Calculated properties

formula & space group & theory & result \\
\hline
Fe$_{2}$LiCsCl$_{8}$ & C2/m & r²SCAN+U+rVV10 & hole effective mass along the b axis 1.9 m0; valence-band hole effective mass at an angle of 5° to a 6.0 m0; hole eff. mass (5° from ab-plane normal) 44 m0 \\
CsRh3S5 & C2/m & DFT-r2SCAN & hole eff. mass (11° from ab-plane normal) 1.4 m0; valence-band hole effective mass at an angle of 11° to a 2.9 m0; hole effective mass along the b axis 2.9 m0 \\
Mo$_{4}$Nd$_{2}$O$_{15}$ & P-1 & DFT-r2SCAN & hole mass 3° off [1−10] 5.4 m0; hole mass 5° off [110] 22 m0 \\
C$_{14}$H$_{24}$F$_{4}$N$_{4}$Ti & P-1 & r²SCAN+rVV10 & m* of holes at 10° from the c-axis 2.9 m0; hole mass 21° off [011] 14 m0 \\